First-principles data

## CaZn₂GaSi, thin (100)-oriented layer, thickness: approx. 8 Å, indexing: ordered cell, substitution: Ba for outermost Ca
optB88-vdW results
calculated band gap: 0.00 eV

## MgYAu₄Zn₂, thin (112̄0)-oriented layer, t ≈ 9 Å, outermost Au atoms replaced with Cu
HISS results
calculated band gap: 0.00 eV

## monoclinic Cd₂OS(010) (#8), 5.8 Å thin film
DFT (PBEsol) results
calculated band gap: 1.25 eV

## Ti2MoGe6 (C222), (001) surface, 13.4 Å film
HSE12 results
calculated band gap: 0.00 eV